- Cd₇S₄Te₂Se (space group Imm2): DFT-HSE06 average distance d_avg from Te to the 4 nearest atoms 2.808 Å
- Ba₂Sc₂Ag₂S₄TeSe (space group Amm2): DFT-r2SCAN average distance d_avg from Te to the 4 nearest atoms 2.856 Å
- Cu2CdSiSTeSe2 (space group Cm): DFT-HSE06 average distance d_avg from Te to the 4 nearest atoms 2.625 Å, average distance d_avg from Se to the 4 nearest atoms 2.479 Å
- Cd₈S₂Te₃Se₃ (space group P1): DFT-HSE06 average distance d_avg from Te to the 4 nearest atoms 2.826 Å